Calculated properties

crystal, system, functional, remark, result
rutile (titania), "F-on-O substitution neighboring a F-on-O substitution, charge 0, spin 1, about C2 symmetry, nucleus: O with 3 Ti at 1.87 to 2.02 Å, 2.02 Å from the atom with the most spin, mean of 2 alike", r²SCAN on HSE06 geometries, "the sign means little, as η is near 1", quadrupole coupling eQVzz/h of ¹⁷O 1.15 MHz
4H-silicon carbide, "Os-on-Si substitution, 4H polytype, charge +2, spin 1, on the quasi-cubic site of Si, about C3v symmetry, nucleus: C with 1 Os at 1.94 Å and 3 Si at 1.94 Å, 1.94 Å from the atom with the most spin", DD-PBE0 on HSE06 geometries, -, isotropic ¹³C hyperfine coupling a -9.48 MHz; axial ¹³C hyperfine coupling b (A∥ = a + 2b) -2.36 MHz; net spin on the atom (in its Voronoi cell) 0.092 electrons
"GaN(101̄0) terminated by one OH per top Ga and one H per top N, after OH→F substitution of 1.0 per nm²", 0.99 nm² cell, r²SCAN+rVV10, -, highest occupied level of the slab's upper half (relative to vacuum) -6.74 eV; lowest unoccupied level of the slab's upper half (relative to vacuum) -3.82 eV
surface reaction MoI₄_ads → MoI₃_ads + I_ads on Mo(110) with 3.6 × 10¹⁴ cm⁻² of preadsorbed C₂H₅, 1.12 nm² cell, optB88-vdW//rev-vdW-DF2, "the same calculation in rev-vdW-DF2 missed its lab check on clean surfaces' barriers; an adsorbed state may be short-lived; it may split as it lands; the barrier may be too high, as the path starts above the reactants' lowest state; the saddle has no imaginary mode on a rigid slab; the layer rearranges into a higher form than its reference, and a lower one may exist", activation barrier from the adsorbed reactant 0.22 eV
Sc₂O₃ glass, "one N2 molecule, at one cell's bottleneck, in a ring of 5 Sc and 5 O atoms, centred 1.62 Å from the nearest atom of the undisturbed glass, closest contact N to O 2.15 Å", r²SCAN on r²SCAN+rVV10 geometries, "not checked against measurements; a learned potential made the glass; bonds of the glass change; for the intact gas, which may also react with the glass; the gas is partly an ion, which semilocal DFT favours; a lower path may be missing", "barrier to permeation (highest point of the easiest path through the glass, relative to the free gas) 4.45 eV; barrier to diffusion (highest point of the easiest path through the glass, relative to the lowest site) 3.02 eV"
polar orthorhombic (Pca21) HfO2 with Sr on 3.12% of the cation sites and Ta on 6.25% of the cation sites, "stress-free, one quasi-random Hf29Ta2SrO64 cell, single domain, axis 1 the long one and 3 along the polarization as counted from fluorite", DFT (LDA), not checked against measurements, elastic constant C44 94 GPa; elastic constant C55 98 GPa; elastic constant C66 139 GPa
tetragonal rutile stannic oxide, "As-on-O substitution, charge +3, As relaxed off the site, like an interstitial beside a vacancy, no free-carrier scattering, 1e20 defects/cm³", HSE06 (partly with r²SCAN force constants) + T-matrix and Boltzmann transport, the same calculation in r2SCAN missed its lab check on dopants that give free carriers; the defect's scattering is probably a little low, mean phonon-defect scattering rate (1.5 THz) 16 ns⁻¹; mean phonon-defect scattering rate (2 THz) 170 ns⁻¹; mean phonon-defect scattering rate (3 THz) 200 ns⁻¹; mean phonon-defect scattering rate (4 THz) 160 ns⁻¹; mean phonon-defect scattering rate (6 THz) 180 ns⁻¹; mean phonon-defect scattering rate (8 THz) 180 ns⁻¹
zinc-blende SiGe, "interstitial H neighboring the Si vacancy, an ordered alloy, net spin 0 μB at charge +1 and 1 μB at charge 0", HISS, -, mass-weighted displacement ΔQ between the charge states (+1/0) 3.17 amu^½ Å; largest displacement of an atom between the charge states (+1/0) 0.20 Å
Al(CH₃CH(CH₂)CH₃)3I* ⟶ Al(CH₃CH(CH₂)CH₃)3* + I* over Al-terminated D023-ZrAl₃(110), -, r²SCAN+rVV10//rev-vdW-DF2, the same calculation in rev-vdW-DF2 missed its lab check; an adsorbate has partly split; a reactant or product has no intact minimum, activation barrier from the adsorbed reactant 0.63 eV
clean AlSb(110), "reaction SiH4(g) → SiH3* + H* (dissociative adsorption; SiH3 goes to the Sb atom and H to the Al atom) at two bonded surface atoms (bare Al and bare Sb), 1.61 nm² cell", rev-vdW-DF2//r²SCAN+rVV10, r2SCAN+rVV10 missed its lab check on barriers, activation barrier (from the adsorbed state) 1.05 eV; transition-state energy (relative to the separated reactants) 0.71 eV; reverse barrier 1.22 eV; overall barrier (largest rise from any state to a later one) 1.05 eV
gas-phase ion-pair formation e⁻ + Cr(CO)4(CNMe) → Cr(CO)4⁺ + CNMe⁻ (as loosely held pieces) + e⁻, CNMe: methyl isocyanide, PBE0-D3(BJ)//ωB97X-D3(BJ), not checked against measurements; a ground state's spin is unsure, thermochemical threshold energy at 0 K 9.17 eV
interstitial H in amorphous In-Zn oxide (In:Zn = 5:1), "174-atom sample no. 3, Fermi level at the conduction band minimum, against ½H2", HSE06 (relaxed in HSE06), "a learned potential made the glass; the activation energy is too high, to judge by measurements; corrected for the glass's own relaxation", lowest formation energy plus long-range migration barrier (charge +1) -0.55 eV